Simulation summary

According to HSE06 hybrid DFT, a Tc-for-Si substitution in 4H-SiC (4H polytype, charge +1, spin 1, on the quasi-cubic site of Si, about C3v symmetry, nucleus: Si with 4 C at 1.87 to 1.91 Å, 3.09 Å from the atom with the most spin, mean of 3 alike) (remark: the isotropic part lacks core polarization) has a Si-29 contact hyperfine constant of -22.4 MHz and a b(²⁹Si) (A∥ = a + 2b) of -2.16 MHz.

At the r2SCAN on HSE06 geometries level, a Si vacancy neighboring a substitutional Bi dopant in diamond cubic Si (charge 0, spin 1/2, about Cs symmetry, nucleus: Si with 3 Si at 2.34 to 2.35 Å, 3.85 Å from the atom with the most spin) (remark: the ground state is unsure; may be spin-contaminated; rough, as it's sensitive to the k-mesh; the isotropic part lacks core polarization) shows a Si-29 contact hyperfine constant of 240 MHz and a b(²⁹Si) (A∥ = a + 2b) of 42.9 MHz.